First-principles data

Pt₆GeGaSi (P-6) by DFT (r2SCAN) -> density 16.38 g cm⁻³, average distance from each atom to its closest neighbor 2.478 angstrom, lattice constant a 6.593 angstrom, lattice constant c 3.610 angstrom, mean nearest-neighbour (NN) distance of silicon for a coordination number of 9 2.511 angstrom, mean nearest-neighbour (NN) distance of gallium for a coordination number of 9 2.635 angstrom
TaGeSi (Cm) by DFT (r2SCAN) -> density 10.20 g cm⁻³, average distance from each atom to its closest neighbor 2.705 angstrom, lattice constant a 8.942 angstrom, cell parameter along the b axis 3.318 angstrom, lattice constant c 12.99 angstrom, interaxial angle β in the conventional cell 107.8 deg